DFT results

Li3VO4 (I-43m) by r2SCAN -> Voigt–Reuss–Hill shear modulus 73.34 GPa, Young's modulus E in the Hill approximation 177.0 GPa, elastic stiffness constant C11 161.3 GPa, elastic stiffness constant C12 70.39 GPa, elastic stiffness constant C44 101.0 GPa
Mn2Mg5Ga (Pbam) by PET-OMat-S (machine-learned potential) -> Voigt–Reuss–Hill shear modulus 23.71 GPa, Young's modulus E in the Hill approximation 60.14 GPa, Hill-averaged Poisson ratio 0.268, polycrystalline longitudinal elastic wave velocity vl 4.705 km/s, polycrystalline transverse sound velocity 2.649 km/s, Debye temperature (elastic) 331.8 K
IrZn2Ge (P6_3/mmc) by MACE-MPA-0 (machine-learned potential) -> Voigt–Reuss–Hill shear modulus 38.12 GPa, Young's modulus E in the Hill approximation 104.8 GPa, elastic stiffness constant C11 206.4 GPa, elastic stiffness constant C12 155.3 GPa, elastic stiffness constant C13 82.04 GPa, elastic stiffness constant C33 213.1 GPa
SrNiPdGeSi (Pma2) by MACE-MPA-0 (machine-learned potential) -> Voigt–Reuss–Hill shear modulus 36.91 GPa, Young's modulus E in the Hill approximation 97.08 GPa, Hill-averaged Poisson ratio 0.315, polycrystalline longitudinal elastic wave velocity vl 4.616 km/s, polycrystalline transverse sound velocity 2.399 km/s, Debye temperature (elastic) 303.3 K